When Zn at the Σ7 (321) symmetric tilt boundary with a [-111] tilt axis in fcc rhodium (substitutional (Rh replaced), solute loading 1.23 atoms per nm²) is calculated with r2SCAN, the d_min(Zn-Rh) is 2.47 Å, the Bader charge of the Zn solute is 0.43 e and the GB expansion along the plane normal, referenced to the clean GB is -0.02 Å.